Relaxed structures from a DFT study of the aqueous oxidation of the Ge-Si bond of Ge(SiH3)2(OH)-SiH3 (a cluster model of SiGe) by H2O2 with HCl; 3 further explicit waters, its parts already together, multistep oxidation

They can include metastable forms and fragments. Learned potentials proposed many of the starting structures.

The reactants' complex (1 Cl, 1 Ge, 19 H, 6 O and 3 Si atoms, singlet), relaxed in B3LYP-D4 in a continuum of water:
30
pbc="F F F"
O -0.18 -0.251 -0.882
Ge 1.022 1.262 -1.03
Si -0.088 2.547 -2.727
Si 1.004 2.225 1.173
Si 3.071 0.214 -1.72
O 0.891 -2.066 0.596
O 0.372 -3.391 0.39
Cl -2.928 -1.136 2.582
O -2.234 -2.915 0.083
O 0.136 -1.484 3.043
O -2.458 0.486 -0.015
H 0.188 -1.006 -0.3
H 0.712 3.773 -2.966
H -0.18 1.745 -3.972
H -1.446 2.91 -2.254
H 1.938 3.379 1.18
H 1.445 1.207 2.158
H -0.37 2.681 1.497
H 3.994 1.296 -2.144
H 3.661 -0.545 -0.592
H 2.787 -0.693 -2.858
H 0.645 -1.852 1.553
H -0.607 -3.227 0.242
H -2.636 0.052 0.858
H -2.501 -2.382 0.87
H -2.383 -2.325 -0.673
H -0.836 -1.325 2.955
H 0.509 -0.626 3.303
H -1.112 0.011 -0.522
H -2.416 1.437 0.173

The products' complex (1 Cl, 1 Ge, 19 H, 6 O and 3 Si atoms, singlet), relaxed in B3LYP-D4 in a continuum of water:
30
pbc="F F F"
O -1.324 -0.26 0.771
Ge -1.138 -1.042 -0.865
Si -2.22 0.252 -2.579
Si -1.56 -3.374 -0.448
Si 1.979 -1.812 -1.123
O 0.658 -0.828 -1.228
O 1.966 1.624 1.673
Cl -1.637 2.789 0.231
O 1.218 1.844 -0.757
O 0.786 -0.51 2.434
O 0.302 3.35 2.616
H -0.006 -0.507 1.831
H -2.399 -0.641 -3.752
H -1.352 1.393 -2.948
H -3.543 0.714 -2.098
H -3.028 -3.581 -0.453
H -0.995 -3.738 0.874
H -0.928 -4.179 -1.521
H 2.389 -2.269 -2.474
H 3.089 -1.046 -0.507
H 1.665 -2.997 -0.285
H 1.044 0.914 -1.032
H 1.385 2.345 2.111
H 0.602 4.273 2.598
H 1.738 1.697 0.664
H 0.321 2.216 -0.585
H 1.567 0.726 1.987
H 1.239 -1.353 2.283
H -0.375 3.28 1.897
H -1.445 0.719 0.687

An intermediate (1 Cl, 1 Ge, 19 H, 6 O and 3 Si atoms, singlet), relaxed in B3LYP-D4 in a continuum of water:
30
pbc="F F F"
O -0.138 0.63 1.283
Ge 1.138 1.201 -0.108
Si 0.67 3.559 -0.113
Si 3.174 0.697 1.061
Si 0.889 0.24 -2.288
O 0.35 -2.256 -0.986
O -0.323 -1.222 -1.737
Cl -2.749 1.768 0.46
O -2.866 -2.58 1.134
O -0.252 -1.927 1.609
O -2.605 -0.944 -0.856
H -0.187 -0.373 1.456
H 1.942 4.291 -0.353
H -0.29 3.91 -1.188
H 0.123 3.969 1.205
H 3.161 -0.729 1.475
H 3.327 1.552 2.266
H 4.319 0.931 0.144
H 1.791 1.432 -2.713
H 1.823 -0.831 -2.726
H -0.309 0.643 -3.078
H 0.158 -3.059 -1.501
H -1.582 -1.064 -1.218
H -2.685 -0.024 -0.46
H -1.974 -2.431 1.526
H -3.499 -2.257 1.795
H 0.024 -2.189 0.693
H 0.4 -2.308 2.217
H -2.758 -1.598 -0.086
H -1.07 0.967 1.086

An intermediate (1 Cl, 1 Ge, 19 H, 6 O and 3 Si atoms, singlet), relaxed in B3LYP-D4 in a continuum of water:
30
pbc="F F F"
O 0.118 1.321 1.162
Ge 1.278 0.444 -0.414
Si 2.548 2.529 -0.692
Si 2.854 -0.451 1.244
Si 0.36 -3.665 -0.543
O -1.166 -2.934 -0.688
O -1.938 -3.258 0.497
Cl -2.034 -0.678 2.163
O -2.98 0.782 -0.317
O -1.609 3.024 -0.071
O -1.64 -0.533 -1.951
H -0.475 2.017 0.777
H 3.831 2.242 -1.403
H 2.907 3.231 0.576
H 1.832 3.538 -1.532
H 3.846 -1.342 0.569
H 2.151 -1.293 2.255
H 3.648 0.548 2.023
H 0.184 -5.13 -0.443
H 1.057 -3.141 0.649
H 1.022 -3.269 -1.804
H -2.54 1.688 -0.258
H -1.94 -2.394 0.999
H -1.604 -1.438 -1.56
H -2.774 0.32 0.553
H -2.436 0.228 -1.055
H -1.263 3.399 -0.898
H -2.009 3.767 0.41
H -0.728 -0.196 -1.785
H -0.503 0.643 1.537

An intermediate (1 Cl, 1 Ge, 19 H, 6 O and 3 Si atoms, singlet), relaxed in B3LYP-D4 in a continuum of water:
30
pbc="F F F"
O -1.554 -0.049 -1.478
Ge -0.382 -0.464 0.154
Si -1.192 1.42 1.392
Si -1.429 -2.543 0.743
Si 1.687 -0.715 -1.035
O 2.709 1.277 2.017
O 2.57 2.18 3.125
Cl 1.61 2.83 -0.364
O -1.483 -2.018 -3.232
O -0.611 2.179 -2.472
O 1.06 -0.949 2.144
H -1.251 0.808 -1.921
H -1.672 2.483 0.481
H -0.187 1.943 2.341
H -2.353 0.916 2.176
H -0.488 -3.668 0.509
H -2.651 -2.751 -0.076
H -1.802 -2.514 2.18
H 2.855 -0.288 -0.234
H 1.819 -2.17 -1.321
H 1.628 0.011 -2.324
H 2.356 1.804 1.239
H 1.663 2.005 3.439
H 0.605 -1.008 2.999
H -1.901 -2.814 -2.866
H -0.566 -2.283 -3.413
H 0.086 2.429 -1.816
H -1.256 2.904 -2.44
H 1.673 -0.18 2.224
H -1.544 -0.774 -2.174
